Simulation summary

With vdW-DF-cx, we obtain for a (110)-oriented surface of cubic AlMo2Ti [No. 216] (8.8 Å thick film) an E_vac − EF of 4.2 eV.
Calculations on a (100)-oriented surface of monoclinic Sn3CuAu2 [No. 12] (19.5 Å thick film) with HSE06 yield an E_vac − EF of 4.6 eV.
With PBEsol, we obtain for a (110)-oriented surface of tetragonal Zn3RuHf4 [No. 123] (4.6 Å thick film) an E_vac − EF of 4.3 eV.
With HSE06, we obtain for a (10-11)-oriented surface of trigonal AgPt [No. 164] (9.3 Å thick film) an E_vac − EF of 4.5 eV.
Calculations on a (10-10)-oriented surface of hexagonal Zn3PdY3Ge2 [No. 189] (5.9 Å thick film) with r2SCAN+D3(BJ) yield an E_vac − EF of 3.1 eV.
Calculations on a (11-20)-oriented film of ZnBaGe (with a thickness of about 9 Å) with PBEsol yield an E_vac − EF of 3.0 eV.
With r2SCAN+D4, we obtain for a (10-10)-oriented surface of hexagonal Mg3Ca [No. 194] (11.7 Å thick film) an E_vac − EF of 2.9 eV.
Calculations on a (110)-oriented surface of tetragonal PtCo4Ir3 [No. 99] (9.3 Å thick film) with HSE06 yield an E_vac − EF of 4.9 eV.
Calculations on a (110)-oriented surface of tetragonal GaAgSc2 [No. 123] (11.7 Å thick film) with HSE06 yield an E_vac − EF of 3.7 eV.
Calculations on a 2D sheet of ordered Ge0.4Si0.6C with r2SCAN+SOC (remark: doubtful) yield an E_vac − EF of 4.6 eV.
With HSE06, we obtain for the (100) surface of B11 TiAu [P4/nmm] (9.9 Å film) an E_vac − EF of 3.6 eV.
Calculations on a (001)-oriented surface of orthorhombic InCo2Y [No. 51] (7.1 Å thick film) with PBEsol yield an E_vac − EF of 4.0 eV.